Simulation summary

Q: What does HSE06 hybrid DFT give for the (100) surface of MgAg2Cu (I4/mmm) (10.0 Å film)?
A: The theoretical Eg is 0.00 eV.

Task: estimate the GGA-PBEsol result for Rb2Cu2HfTe4 (C222).
Answer: theoretical Eg 1.20 eV

Task: estimate the HSE06+D3(BJ) result for a 2D form of Pt3TeS5 (Cm, monoclinic) (2-layer-thick film).
Answer: theoretical Eg 1.00 eV

Task: estimate the r2SCAN meta-GGA result for a 2D form of Pb2CdO2I2 (C2/m, monoclinic) (2-layer-thick film).
Answer: theoretical Eg 2.71 eV